Simulation summary

crystal	space group	functional	result	expt.
Mg₂Si₂AsP₃	C2	HSE	calculated direct gap Eg^dir 1.93 eV; calculated SOC-corrected band gap 1.92 eV	-
ScAlO₃ perovskite	-	r²SCAN	calculated direct gap Eg^dir 5.36 eV	-
Sr₅Ga₆O₁₄	P2₁/c	HSE	calculated direct gap Eg^dir 4.76 eV; calculated SOC-corrected band gap 4.76 eV	-
BaTe3	P-421m	HSE	calculated direct gap Eg^dir 1.60 eV; calculated SOC-corrected band gap 1.40 eV	-
rhombohedral LiNbO₃	R3c	HSE	calculated direct gap Eg^dir 5.10 eV	smallest direct gap = 4.3 eV (single crystal, 298 K, direct transition)
Ge₃Te₂Se	P3m1	HSE	calculated direct gap Eg^dir 0.92 eV; calculated SOC-corrected band gap 0.58 eV	-
HfSi2O6	C2/c	HSE	calculated direct gap Eg^dir 7.52 eV; calculated SOC-corrected band gap 7.43 eV	-
Cs₂Mg₃H₈	C2/m	HSE	calculated direct gap Eg^dir 4.08 eV; calculated SOC-corrected band gap 3.75 eV	-